DFT results

We ran a mean-field microkinetic model on r2SCAN+rVV10//rev-vdW-DF2 (worse than guessing on published processes) on RhSi deposition by thermal ALD on (011)-oriented, silicon-terminated RhSi (isostructural with MnP, b < a < c) exposed to Rh(CH2CHCH2)3 and then SiH4 in each cycle (doses: 10 Pa for 2 s then 100 Pa for 10 s, with 5 s purges) (remark: this model missed its lab check; growth from the precursor alone may be false; the precursor already loosens a ligand as it lands; the model has no sink for the precursor's carbon, so any that stays limits growth; self-limited growth, with solid C favoured) and found that its net growth per cycle (GPC) of Rh at 300 °C is 2.8 atoms/nm² and its net growth per cycle (GPC) of Si at 300 °C is 3.7 atoms/nm².

When the reaction O-H* + CoCp2 → O-Co(C5H5)* + CpH (first ligand exchange) on α-cristobalite SiO2(101) with 4.9 single silanols per nm² (1.63 nm² cell) is calculated with r2SCAN+rVV10, the zero-point vibrational energy (ZPVE) correction to the barrier height, measured from the adsorbed state is -0.13 eV, the ZPE(TS) − ZPE(separated reactants) is -0.12 eV and the zero-point vibrational contribution to ΔE_ads in the pre-reaction state is 0.01 eV.

When the gas-phase reaction SiH2I2 → SiHI2 + H is calculated with optB88-vdW//PBE0-D3(BJ) (remark: not checked against measurements), the ΔH_rxn at 298 K is 345.8 kJ mol⁻¹.

When a surface Hf atom (bonded to 6 O, and to Cl of the adsorbate; 1.8 Å below the adsorbate-free surface's top heavy atom; one of 2 alike) beside intact adsorbed SiCl4 on hydroxylated m-HfO2(-111) with terminal and bridging OH coverages of 2.3 and 2.3 nm⁻² (coverage 0.76 per nm²) is calculated with r2SCAN ΔSCF on r2SCAN+rVV10 geometries (remark: its lab check passed, but had no case like this; its calibration, in a metal, may not carry over; at best metastable, as a reacted form is lower; less sure for a transition metal in a compound), the Hf 4f7/2 binding energy (referenced to the vacuum level of the adsorbate-free surface, calibrated to one measured line) is 21.39 eV.